First-principles data

DFT (r2SCAN) predicts that the (13-41) Ti6Ru7Be surface (#148) has a γ_surf of 2.9 J/m². DFT (r2SCAN) gives the (40-3) HfTi2Ni2 surface (#12) (non-spin-polarized) a γ_surf of 2.0 J/m². DFT (r2SCAN) predicts that the (101) SrY2PO2N3 surface (#42) has a γ_surf of 1.5 J/m². DFT (r2SCAN) gives the (0001) PbAs2O6 surface (#162) (alternate slab termination) (remark: may be polar) a γ_surf of 1.8 J/m².